Calculated properties

orthorhombic KMnBr3 (potassium manganese bromide) (space group Pnma), at 300 K | r2SCAN+U+rVV10 | cubic-to-harmonic force ratio in percent at classical thermal displacements 26 | Γ_4ph as a percentage of Γ_total for heat-carrying phonons 11 | percentage contribution of tunneling to thermal conductivity 24